{"compound": "Hf4Ru", "space_group": "I4/m", "system": "at 6 GPa", "method": "DFT-PBEsol", "mean density of states in a window of roughly ±0.2 eV centred on E_F [states/eV per atom]": 1.006}
{"compound": "In2YSi2 (indium yttrium silicide)", "space_group": "I4/mmm", "method": "TPSS", "mean density of states in a window of roughly ±0.2 eV centred on E_F [states/eV per atom]": 0.540}
{"compound": "Si3C", "space_group": "P-3m1", "method": "HSE12s", "mean density of states in a window of roughly ±0.2 eV centred on E_F [states/eV per atom]": 0.127}
{"compound": "NaFeSe2 (sodium iron selenide)", "space_group": "I-4m2", "method": "DFT-PBEsol", "remark": "not the ground state", "mean density of states in a window of roughly ±0.2 eV centred on E_F [states/eV per atom]": 0.819, "Fermi velocity averaged over the Fermi surface [10⁵ m/s]": 3.320, "spin polarisation in the vicinity of the Fermi level [%]": -21.02, "maximum local spin moment [Bohr magnetons]": 1.371}
{"compound": "delafossite PdCoO2", "space_group": "R-3m", "system": "+0.5% uniaxial strain along [0001]", "method": "LDA (VWN)", "mean density of states in a window of roughly ±0.2 eV centred on E_F [states/eV per atom]": 0.196, "Fermi velocity averaged over the Fermi surface [10⁵ m/s]": 4.476}
{"compound": "W2TiSi2C5", "space_group": "P3m1", "method": "DFT-HSE06", "mean density of states in a window of roughly ±0.2 eV centred on E_F [states/eV per atom]": 0.365}
{"compound": "AuRh3 intermetallic", "space_group": "P-6m2", "system": "on the lattice of IrRh3", "method": "v2-sregTM", "mean density of states in a window of roughly ±0.2 eV centred on E_F [states/eV per atom]": 1.579, "Fermi velocity averaged over the Fermi surface [10⁵ m/s]": 3.041}
{"compound": "CdAgBi", "space_group": "P63mc", "method": "vdW-DF-cx+U", "mean density of states in a window of roughly ±0.2 eV centred on E_F [states/eV per atom]": 0.395}
{"compound": "CSi2", "space_group": "I4_1/amd", "method": "DFT-PBEsol", "mean density of states in a window of roughly ±0.2 eV centred on E_F [states/eV per atom]": 0.221}
{"compound": "HfIn6 intermetallic", "space_group": "Fm-3m", "method": "DFT-PBEsol", "mean density of states in a window of roughly ±0.2 eV centred on E_F [states/eV per atom]": 0.448}
{"compound": "Y3Au2Zn intermetallic", "space_group": "P4/mmm", "method": "DFT-HSE06", "mean density of states in a window of roughly ±0.2 eV centred on E_F [states/eV per atom]": 0.444}
{"compound": "ZrRuAuZn", "space_group": "I-4m2", "method": "DFT-r2SCAN", "mean density of states in a window of roughly ±0.2 eV centred on E_F [states/eV per atom]": 0.366, "Fermi velocity averaged over the Fermi surface [10⁵ m/s]": 6.077, "ħω_p (directional average) [eV]": 4.818, "basal-plane Drude plasma energy ħω_p [eV]": 2.891, "Drude plasma frequency for light polarized along c [eV]": 7.274, "direction-averaged ρλ [10⁻¹⁶ Ω m²]": 13.82}